Simulation summary

CuCrTiS4 [P2/m] by DFT-r2SCAN -> energy of formation -1.07 eV per atom
Na2CaF4 [I4_1/amd] by DFT-r2SCAN -> energy of formation -3.46 eV per atom
Rh3PdAl4 [P4/mmm] by DFT-r2SCAN -> energy of formation -1.08 eV per atom
Ca3Mn2N4 [Pnna] by DFT-r2SCAN -> energy of formation -0.94 eV per atom
(PCl4)(ICl2) [P-42_1m] by r²SCAN+rVV10 -> energy of formation -0.71 eV per atom
Eu2CdZnGe2 [P3m1] by DFT-r2SCAN -> energy of formation -0.59 eV per atom
Y2Rh5Ga2Sb [P4/mbm] by DFT-r2SCAN -> energy of formation -0.87 eV per atom
Y2Cu3GaGe4 [P-4m2] by DFT-r2SCAN -> energy of formation -0.46 eV per atom
CuAuZn [I4mm] by DFT-r2SCAN -> energy of formation -0.14 eV per atom
SrPb2Sb2 [R-3m] by r²SCAN+rVV10 -> energy of formation -0.55 eV per atom
C11H10Cl2N2 [Cc] by r²SCAN+rVV10 -> energy of formation -0.09 eV per atom
KLi2NbSe4 [I-42m] by r²SCAN+rVV10 -> energy of formation -1.19 eV per atom
FeAgZn6 [P4/mmm] by DFT-r2SCAN -> energy of formation 0.00 eV per atom
Ag2Ge3Te4 [C2/m] by r²SCAN+rVV10 -> energy of formation 0.03 eV per atom
Li2PbZnO4 [P2/m] by DFT-r2SCAN -> energy of formation -1.55 eV per atom
Au5Si [Cm] by DFT-r2SCAN -> energy of formation 0.07 eV per atom
SrNi5Sb3 [Cmcm] by DFT-r2SCAN -> energy of formation -0.37 eV per atom
Th(SO4)2·9H2O [P2_1/m] by r²SCAN+rVV10 -> energy of formation -1.43 eV per atom
Ba3Bi6GeSe13 [P2_1/m] by r²SCAN+rVV10 -> energy of formation -0.96 eV per atom
Ca4RhAg3 [R-3m] by DFT-r2SCAN -> energy of formation -0.30 eV per atom
Rb5CoO2Se [P4/mmm] by r²SCAN+rVV10 -> energy of formation -1.23 eV per atom
C30H32Cl2Cu2N6O2S2 [C2/m] by r²SCAN+rVV10 -> energy of formation -0.09 eV per atom
LuNiO3 [Imma] by r²SCAN+U -> energy of formation -2.41 eV per atom
Ag9BS6 [P1] by DFT-r2SCAN -> energy of formation -0.19 eV per atom
Sc4RhCu2Zn [R-3m] by DFT-r2SCAN -> energy of formation -0.50 eV per atom
CsAgMgTe2 [I-4m2] by r²SCAN+rVV10 -> energy of formation -0.94 eV per atom
Ca2Cu2ZrS5 [C2/m] by DFT-r2SCAN -> energy of formation -1.59 eV per atom
BaLaMnSnO6 [Cm] by r²SCAN+U -> energy of formation -2.72 eV per atom
NaSr2BiO [P4/mmm] by r²SCAN+rVV10 -> energy of formation -1.75 eV per atom
Rb3CeEr2S6 [C2/m] by r²SCAN+rVV10 -> energy of formation -2.16 eV per atom
quadruple perovskite PrCu3Mn4O12 [Im-3] by r²SCAN+U -> energy of formation -1.84 eV per atom
TiNbVIr [F-43m] by DFT-r2SCAN -> energy of formation -0.51 eV per atom